We ran r2SCAN+rVV10 on the reaction TaCl5 → TaCl4* + Cl* (dissociative adsorption) on bare Si(100), with buckled dimers (p(2×2)) (1.18 nm² cell) (remark: its k-points omit Γ, so the gap may be too wide) and found that its vacuum-referenced highest occupied level of the unreacted slab is -5.35 eV and its lowest unoccupied eigenvalue of the slab prior to the step (E_vac = 0) is -4.90 eV.

When the etch step CH3F(g) → CH3 (on 1 As) + F (on 1 Ga) (CH3F breaking its C-F bond) on clean In0.5Ga0.5As(110) surface (1.46 nm² cell) is calculated with r2SCAN+rVV10 (remark: its k-points omit Γ, so the gap may be too wide; the alloy is an ordered stand-in), the vacuum-aligned HOMO level of the starting slab is -5.39 eV and the vacuum-referenced lowest unoccupied eigenvalue of the slab prior to the step is -3.75 eV.

When the reaction O-H* + HfCp(NMe2)3 → O-Hf(C5H5)(NMe2)2* + HNMe2 (first ligand exchange) on a-InGaZnO4 slab with a surface OH concentration of 6.9 per nm² (1.16 nm² cell) is calculated with r2SCAN+rVV10 (remark: one patch of a glass that a learned potential made), the vacuum-referenced highest occupied level of the unreacted slab is -5.87 eV, the lowest unoccupied eigenvalue of the slab prior to the step (E_vac = 0) is -4.00 eV, the change in outward dipole moment per cell from the initial surface to the transition state is 0.01 e Å and the Hirshfeld (stockholder) charge of the reacting Hf atom in the transition structure is 0.89 e.

When the etch step (*N)2(*NH)Si(OH) + HF(g) → (*N)2(*NH)SiF + H2O(g) (HF replacing OH) on β-Si3N4(0001) with OH and NH coverages of 6.0 and 6.0 nm⁻² (1.50 nm² cell) is calculated with r2SCAN+rVV10 (remark: one edge is a state of the slab's back; the surface is metastable, as it has a lower form), the vacuum-aligned HOMO level of the starting slab is -6.62 eV, the vacuum-referenced lowest unoccupied eigenvalue of the slab prior to the step is -1.99 eV, the highest occupied eigenvalue of the reacted slab, referenced to the vacuum level, with no gas-phase products present is -6.57 eV and the lowest unoccupied energy level of the slab relative to vacuum after the reaction step and removal of any gaseous product is -1.95 eV.